| Crystal | System | Functional | Remark | Result |
|---|---|---|---|---|
| hydroxyl-covered α-Al₂O₃(11̄02) bearing 4.1 bridging and 4.1 terminal OH per nm² | Al atom (in C2H6Al; bonded to 2 C, and to 2 O of the surface) of reacted AlMe3 (split into C2H6Al (on Al and O) and CH3 (on Al)), areal coverage of 0.82 per square nanometer | PBEsol ΔSCF on r2SCAN+rVV10 geometries | not checked against measurements; other products may be lower | core-level Al 2p3/2 binding-energy shift (relative to Al bonded to 3 C in gaseous AlMe3) -0.43 eV |
| AlN(0001) with 0.75 F per top-layer Al atom | surface Al atom (bonded to F and 3 N; 1.7 Å below the adsorbate-free surface's top heavy atom) beside intact adsorbed acetic acid, areal coverage of 1.00 per square nanometer | r2SCAN ΔSCF on r2SCAN+rVV10 geometries | its lab check passed, but had no case like this; the slab has an unscreened polarization field; the slab's own field lowers the top's lines by roughly 0.55 eV against the substrate's; a bond of the surface opens | core-level Al 2p3/2 binding-energy shift (relative to the substrate's own line) -0.30 eV; initial-state part of the Al 2p3/2 shift (relative to the substrate's own line) -0.73 eV |